Computed values

## substitutional N on the O site plus added H near the a-SiO2/a-InGaZnO4 heterointerface (interface model 2), 3.5 Å into the amorphous InGaZnO4 from interface 2
HSE06 results
remark: one site in one model; the passivant doesn't stay bonded at the defect; its depth differs with its charge
net spin polarization N↑ − N↓ in charge state +5: 1 μ_B
maximum on-site spin moment from Hirshfeld partitioning, on N, charge state +5: 0.56 μ_B

## Ga dangling-bond site backed by three N and substituted with Ge, near the interface of Si3N4 on the polar orientations of GaN, 0.6 Å into the GaN from interface 1, the Ga face, (0001), of GaN against Si3N4
HSE06 results
remark: one site in one model
net spin polarization N↑ − N↓ in charge state +2: 0.00 μ_B
minimum bond length at the Ge atom (Ge–N bond), charge state +2: 1.797 Å
IAO charge of the Ge atom, charge state +2: 1.31 e

## SiO2 on pseudomorphic Si0.75Ge0.25(001) with the in-plane lattice constant of Si, Si dangling bond (backed by two Si and one Ge, a centre of the Pb family) with added O near the interface, 0.9 Å into the Si0.75Ge0.25 from interface 1
HSE06 results
remark: one site in one model; the passivant also bonds to other atoms; its rebonding leaves an atom further out short of a bond
net spin polarization N↑ − N↓ in charge state -1: 0.00 μ_B
minimum bond length at the O atom (O–Si bond), charge state -1: 1.641 Å
IAO charge of the O atom, charge state -1: -0.89 e

## vacant O site near the interface of orthorhombic-phase HfO2(100) on amorphous SiO2, 5.7 Å into the orthorhombic HfO2 from interface 2, at a site bonded to 3 Hf
HSE06 results
remark: one site in one model
net spin polarization N↑ − N↓ in charge state 0: 0.00 μ_B
shortest distance between Hf atoms on opposite sides of the vacancy, charge state 0: 3.40 Å

## interstitial O near the interface of amorphous HfO2 on amorphous Al2O3, 3.1 Å into the amorphous HfO2 from interface 1, bonded to 2 Hf + 1 O at charge +2, bonded to 3 Hf at charge -2
HSE06 results
remark: one site in one model
net spin polarization N↑ − N↓ in charge state -2: 0.00 μ_B
minimum bond length at the O atom (O–Hf bond), charge state -2: 1.965 Å
IAO charge of the O atom, charge state -2: -0.71 e

## V_GaH_3 complex near the Al2SiO5/GaN(0001) interface, 3.5 Å into the GaN from interface 1, the Ga face, (0001), of GaN against Al2SiO5
HSE06 results
remark: one site in one model; its depth differs with its charge
net spin polarization N↑ − N↓ in charge state +2: 0.00 μ_B

## interstitial O near the interfaces of HfO2 over SiO2 on Si(110), 1.6 Å into the amorphous HfO2 from interface 3, the second interface of SiO2 with HfO2, bonded to 2 Hf + 1 O at charge 0, bonded to 3 Hf at charge -2
HSE06 results
remark: one site in one model
net spin polarization N↑ − N↓ in charge state 0: 0.00 μ_B
shortest bond length of the O atom, to O, charge state 0: 1.475 Å
IAO charge of the O atom, charge state 0: -0.40 e

## interstitial O near the interface of SiO2 on the polar faces of GaN, 0.8 Å into the amorphous SiO2 from interface 1, the Ga face, (0001), of GaN against SiO2, bonded to 2 Ga + 1 Si at charge +1, bonded to 1 Ga + 1 Si at charge -2
HSE06 results
remark: one site in one model; the defect moves or rebonds away from this site
net spin polarization N↑ − N↓ in charge state +1: 1 μ_B
minimum bond length at the O atom (O–Si bond), charge state +1: 1.688 Å
IAO charge of the O atom, charge state +1: -0.80 e
maximum on-site spin moment from Hirshfeld partitioning, on N, charge state +1: 0.43 μ_B

## one B atom on free-standing monolayer h-BN with a 21.8° tilt boundary of pentagons and heptagons, with B-B bonds, the relaxed defect's two sides differ, and one is called the upper, where it lands from above
r2SCAN+rVV10 results
remark: bonds of the sheet break open
total spin moment Ms: 1 μ_B

## near-interface V_O–F complex for SiO2 on polar-face 4H-SiC, 5.0 Å into the amorphous SiO2 from interface 1, the Si face, (0001), of 4H-SiC against SiO2
HSE06 results
remark: one site in one model
net spin polarization N↑ − N↓ in charge state +1: 0.00 μ_B
minimum bond length at the F atom (F–Si bond), charge state +1: 1.756 Å
IAO charge of the F atom, charge state +1: -0.45 e

## single Cl atom on a freestanding 1H-WS2 monolayer with one S vacancy in the top surface, at the transition state for passing through
HSE06-D3(BJ) on r2SCAN+rVV10 geometries results
remark: bonds of the sheet break open
total spin moment Ms: 1 μ_B
theoretical band gap at Γ for a periodic sheet of 80 atoms: 0.66 eV

## interstitial H near the interface of amorphous HfO2 on amorphous In2O3, 3.2 Å into the amorphous In2O3 from interface 1, bonded to 1 O at charge +1, bonded to 1 In at charge -1
HSE06 results
remark: one site in one model
net spin polarization N↑ − N↓ in charge state +1: 0.00 μ_B
minimum bond length at the H atom (H–O bond), charge state +1: 0.973 Å
IAO charge of the H atom, charge state +1: 0.37 e

## near-interfacial O_i defect in the Al2O3-on-4H-SiC(0001) structure, 5.0 Å into the 4H-SiC from interface 2, the C face, (000-1), of 4H-SiC against Al2O3, bonded to 1 C + 2 Si at charge +2, bonded to 3 Si at charge -2
HSE06 results
remark: one site in one model
net spin polarization N↑ − N↓ in charge state -2: 0.00 μ_B
minimum bond length at the O atom (O–Si bond), charge state -2: 1.707 Å
IAO charge of the O atom, charge state -2: -0.96 e

## O vacancy near the interface of amorphous SiO2 on monolayer MoS2, 4.0 Å into the amorphous SiO2 from interface 2, at a site bonded to 2 Si
HSE06+D3(BJ) results
remark: one site in one model
net spin polarization N↑ − N↓ in charge state +2: 0.00 μ_B
shortest distance between Si atoms on opposite sides of the vacancy, charge state +2: 4.74 Å

## Hf replacing In near the interface of an amorphous HfO2 layer on amorphous In3GaZn2O8, 2.4 Å into the amorphous In3GaZn2O8 from interface 1, at a site bonded to 6 O
HSE06 results
remark: one site in one model
net spin polarization N↑ − N↓ in charge state +1: 0.00 μ_B
minimum bond length at the Hf atom (Hf–O bond), charge state +1: 2.028 Å
IAO charge of the Hf atom, charge state +1: 1.56 e

## interstitial H near the interface of amorphous Al2O3 on ZnO(11-20), 2.3 Å into the ZnO from interface 1, bonded to 1 O at charge +1, bonded to 2 Zn at charge -1
HSE06 results
remark: one site in one model
net spin polarization N↑ − N↓ in charge state -1: 0.00 μ_B
minimum bond length at the H atom (H–Zn bond), charge state -1: 1.608 Å
IAO charge of the H atom, charge state -1: -0.59 e

## Al replacing In near the interface of an amorphous Al2O3 layer on amorphous In3GaZn2O8, 0.7 Å into the amorphous In3GaZn2O8 from interface 1, at a site bonded to 5 O
HSE06 results
remark: one site in one model
net spin polarization N↑ − N↓ in charge state 0: 0.00 μ_B
minimum bond length at the Al atom (Al–O bond), charge state 0: 1.803 Å
IAO charge of the Al atom, charge state 0: 1.26 e